The reaction O-H* + GaMe3 → O-GaMe2* + CH4 (first ligand exchange) on OH/H-terminated Ge(100)-(2×1), one of each per dimer, with all OH groups on the same side of the dimer row (1.28 nm² cell) was studied in RPBE//r2SCAN+rVV10 (remark: r2SCAN+rVV10 missed its lab check on barriers), where its activation energy with respect to the adsorbed reactant equals 0.85 eV, its TS energy vs. separated reactants equals 0.96 eV, its reverse reaction barrier relative to the adsorbed product state equals 1.57 eV and its overall reaction barrier, maximum energy rise from any state to a subsequent state, including product desorption equals 0.96 eV.
Within r2SCAN+rVV10, the reaction BuSH → SBu* + H* (by S-H scission, opening one of the surface's Si-O bonds; BuSH = butanethiol) on a-SiO2 in the dried state (surface concentration of free OH: 1.4/nm²) with Si sites that are strained and exposed (1.45 nm² cell) (remark: this method missed its lab check on barriers; one patch of a glass that a learned potential made; the slab has a lower form) is found to have an energy barrier with respect to the adsorbed state of 0.49 eV and an apparent activation energy relative to the separated reactants of -0.72 eV.
Within ωB97M-V//r2SCAN+rVV10, the reaction C6H6N* + H* → aniline at a full inhibitor layer of aniline (bound by aniline + OH* → C6H6N* + H2O; 4.2 per nm²) on a-HfO2 with a surface OH coverage of 6.7 per nm² (1.19 nm² cell) (remark: r2SCAN+rVV10 missed its lab check on layers' densities and losses; a higher saddle may lie on the way; an unconfirmed saddle; one patch of a glass that a learned potential made) is found to have an energy barrier of 0.67 eV.
Within r2SCAN+rVV10, the reaction H* + Br* → HBr(g) (recombinative desorption) at the two atoms of one dimer (Si-H and Ge-Br) on Si(001)-(2×1):H surface, apart from the reacting sites (2.36 nm² cell) (remark: this method missed its lab check on barriers; the saddle may be that of another motion) is found to have an energy barrier of 2.51 eV, a reverse reaction barrier relative to the adsorbed product state of 0.01 eV and an overall reaction barrier, maximum energy rise from any state to a subsequent state, including product desorption of 2.70 eV.